- gaseous ZrI, name: zirconium monoiodide: r2SCAN-D4//ωB97X-D3(BJ) (remark: the doublet is spin-contaminated, so the true gap may differ much; a ground state's spin is unsure) electronic energy difference E(doublet) − E(quartet) 0.29 eV
- gaseous NiO⁺, quartet, cation of: nickel monoxide: r2SCAN-D4//ωB97X-D3(BJ) (remark: the doublet is spin-contaminated, so the true gap may differ much) electronic energy difference E(doublet) − E(quartet) 0.42 eV